Q: What does r2SCAN molecular dynamics give for a recoiling Si atom in SiC (silicon carbide) (space group P6₃mc) (primary knock-on atom with 4 bonds to carbon on one of the crystallographically distinct 4H sites, supercell of 192 atoms at 0 K, launched in the [0 1 -1 0.21] direction, 68° from head-on to a bonded atom, along a line missing the silicon atom 2.6 Å ahead by 1.7 Å)?
A: The peak displacement of the struck atom (11.9 eV recoil) is 1.69 angstrom, the peak displacement of the struck atom (14.3 eV recoil) is 1.90 angstrom, the peak displacement of the struck atom (17.2 eV recoil) is 2.15 angstrom, the peak displacement of the struck atom (20.6 eV recoil) is 2.47 angstrom, the peak displacement of the struck atom (22.6 eV recoil) is 2.71 angstrom and the peak displacement of the struck atom (24.8 eV recoil) is 3.88 angstrom.

Task: estimate the r2SCAN molecular dynamics result for a recoiling Al atom in Al₂O₃ (alumina) (corundum phase, 190 atoms, 0 K, recoil atom 6-fold coordinated by O, initial velocity at ≈3° to one of its bonds (toward the partner atom), 3° to the vector toward a coordinating atom and 115° to the c direction, along a line passing 0.1 Å from the O atom 1.9 Å in front).
Answer: peak displacement of the struck atom (11.9 eV recoil) 0.74 angstrom, peak displacement of the struck atom (17.2 eV recoil) 0.84 angstrom, peak displacement of the struck atom (20.6 eV recoil) 0.90 angstrom, peak displacement of the struck atom (24.8 eV recoil) 0.96 angstrom, peak displacement of the struck atom (29.7 eV recoil) 1.02 angstrom and peak displacement of the struck atom (35.7 eV recoil) 1.09 angstrom

Q: What does r2SCAN molecular dynamics give for a recoiling Si atom in Si (space group Fd-3m) (bonded to 4 Si, 144-atom cell at 0 K, kicked along [-0.33 -0.95 -1], 49° from pointing at a bonded neighbour, on a line that passes 0.9 Å from the Si atom 3.7 Å ahead)?
A: The peak displacement of the struck atom (6.91 eV recoil) is 2.15 angstrom, the peak displacement of the struck atom (8.29 eV recoil) is 2.55 angstrom, the peak displacement of the struck atom (9.95 eV recoil) is 3.03 angstrom, the peak displacement of the struck atom (10.9 eV recoil) is 3.36 angstrom and the peak displacement of the struck atom (11.9 eV recoil) is 4.92 angstrom.

Task: estimate the r2SCAN molecular dynamics result for a recoiling C atom in C (carbon) (space group Fd3̄m) (PKA coordinated by 4 C, 184-atom supercell, 0 K, recoil direction [-1 0.19 0], 47° from the direction to a bonded neighbor, impact parameter 0.7 Å with the C atom 3.5 Å ahead).
Answer: peak displacement of the struck atom (11.9 eV recoil) 0.85 angstrom, peak displacement of the struck atom (17.2 eV recoil) 1.16 angstrom, peak displacement of the struck atom (20.6 eV recoil) 1.48 angstrom, peak displacement of the struck atom (24.8 eV recoil) 1.78 angstrom, peak displacement of the struck atom (29.7 eV recoil) 1.98 angstrom and peak displacement of the struck atom (32.6 eV recoil) 2.10 angstrom